Computed values

amorphous InGaZnO4 with a low mass density of 5.53 g cm⁻³, O atom (bonded to 3 Ga; 2.46 Å from the defect) at an O vacancy (charge 0; the missing O was bonded to 2 Ga and 2 Zn; nearest metals Ga at 1.2 Å, Zn at 1.8 Å, Zn at 1.9 Å, Ga at 2.6 Å and Ga at 2.9 Å) by r2SCAN (remark: such values missed their lab check; a learned potential made the glass) → electric quadrupole coupling constant C_Q of the O-17 nucleus 5.78 MHz, quadrupole asymmetry parameter η 0.26
otherwise hydrogen-terminated 4H-SiC(000-1) surface with steps one bilayer high, reaction H2(g) + Cl* → H* + HCl(g) (exchange with a surface group; the two bonds swap partners) at a surface Si atom at a step's edge, neighbouring Si site occupied by H, cell area 2.62 nm² by transition-state theory on rev-vdW-DF2//r2SCAN+rVV10 (remark: not checked against measurements) → log10 of the reaction rate per free site in s⁻¹ from the gas at 1 Torr and 1100 °C -3.7, log10 of the reaction rate per free site in s⁻¹ from the gas at 1 Torr and 1350 °C -2.3, log10 of the reaction rate per free site in s⁻¹ from the gas at 1 Torr and 1600 °C -1.3
amorphous indium-zinc oxide (5:1 In:Zn), Zn atom (bonded to 5 O; 2.87 Å from the defect) at an O vacancy holding one H (charge +1; as H on metal; the missing O was bonded to 4 In; nearest metals In at 2.2 Å, In at 2.3 Å, In at 2.5 Å, In at 2.7 Å and Zn at 2.9 Å) by LAK on r2SCAN geometries (remark: such values missed their lab check; a learned potential made the glass; the sign means little, as η is near 1) → ⁶⁷Zn quadrupolar coupling constant C_Q 25.4 MHz
BClBr2⁻(g) → BClBr⁻(g) + Br(g) by ωB97M-V//ωB97X-D3(BJ) (remark: not checked against measurements) → E_diss at 0 K 3.36 eV
molybdenum disilicide (MoSi2) (I4/mmm, No. 139), freestanding 1.17 nm (001) film, 9-atomic-layer slab, Si-terminated on both sides, unrelaxed spacing of 1.29 Å to the subsurface Mo layer, ordered O adlayer of 9.7 atoms/nm² on the top surface by r2SCAN (remark: this method missed its lab check on elements' work functions; partly reconstructed from the ideal cut) → average work function of the top and bottom surfaces 4.79 eV
bare wurtzite ZnO(10-10), reaction Zn* + 2 HCl(g) + N2H4(g) → Zn vacancy holding 2 H + ZnCl2(N2H4)(g) at a top Zn atom (originally bonded to 3 O), 1.34 nm² cell by HSE06-D3(BJ)//r2SCAN+rVV10 (remark: not checked against measurements) → net reaction energy per atom removed -2.19 eV
α-cristobalite SiO2(101) surface with 4.9 single silanol groups per nm², band of the O-H stretch of OH bonded to Hf and Si (one mode per cell) at the reacting site after the step O-H* + Hf(NEtMe)4 → O-Hf(NEtMe)3* + HNEtMe, 1.6 nm² per periodic cell by rev-vdW-DF2 (remark: such values missed their lab check in r2SCAN+rVV10; the product may have lower forms) → harmonic frequency ω 3609 cm-1
PCl3(ads) on Si0.5Ge0.5(100)-(2×1)-H, with two H per dimer, one on each atom, intact molecule, surface coverage 0.82 nm^-2 by r2SCAN+rVV10 (remark: one random arrangement of the alloy) → minimum nonbonded P(ads)···H(surf) distance 2.79 angstrom, maximum change in P–Cl bond length upon adsorption 0.005 angstrom
clean Cu(111), reaction aniline → NHPh* + H* (dissociative adsorption), in-plane supercell area 0.88 nm² by rev-vdW-DF2//r2SCAN+rVV10 (remark: not checked against measurements) → adsorption energy before reaction, E(adsorbed) − E(separated) -0.86 eV, energy of reaction, from isolated reactants to product -0.06 eV, energy of reaction from isolated reactants to product, at the best site identified -0.26 eV
an isolated pair of neutral He and Rb atoms, lowest electronic state found, classical scattering by the repulsive part of the potential, by centre-of-mass energy by scalar-relativistic Hartree-Fock (remark: not checked against measurements) → momentum-transfer cross section at 100 eV 1.71 Å², momentum-transfer cross section at 300 eV 0.798 Å², momentum-transfer cross section at 1000 eV 0.289 Å², momentum-transfer cross section at 3000 eV 0.0999 Å²
single gas-phase pair of neutral Ti and Nb atoms, lowest-lying state found, unrestricted orbitals by scalar-relativistic LDA (remark: unlike r2SCAN's) → difference between the numbers of majority- and minority-spin electrons at 0.25 Å 1, difference between the numbers of majority- and minority-spin electrons at 1.6 Å 3
anatase (titania), Er replacing Ti by DD-RSH-CAM (remark: this method missed its lab check; 4f levels left out) → (-1/0) thermodynamic transition level above the valence band edge 1.75 eV, (-1/0) thermodynamic transition level below the conduction band edge 2.91 eV